| crystal | space group | case | functional | electron band mass [m_e] |
|---|---|---|---|---|
| RbLuS2 | R-3m | on the lattice of KLuS2 | DFT-PBE | 0.49 |
| T2-MgAl2C2 | P-3m1 | +1% uniaxial strain along [11-20] | DFT-PBEsol | 0.36 |
| spinel ZnAl2S4 | - | - | PBEsol+D3 | 0.41 |
| B1 P1 S4 | I-4, No. 82 | - | DFT (r2SCAN) | 2.00 |
| Al1 In1 P2 | P3m1, No. 156 | - | DFT-PBEsol | 0.39 |
| 2H-SnS2 | - | biaxial ε_∥ = +1%, (0001) plane | optB86b-vdW | 0.40 |
| Ge1 N1 Na1 O1 | R3m, No. 160 | - | WC | 0.27 |
| GaF3 | R-3c | - | DFT-PBE | 0.50 |
| antifluorite Na2O | - | at 10 GPa | mBJ | 0.54 |
| tetragonal CsAuBr3 perovskite | I4/mmm, No. 139 | - | r2SCAN+D4 | 0.12 |
| Ba2 Cl1 N1 | R-3m, No. 166 | - | DFT (r2SCAN) | 0.57 |
| Ca3 N1 Sb1 | Pm-3m, No. 221 | [001] axis strained by +1.6%, remaining dimensions unchanged | RPBE | 0.18 |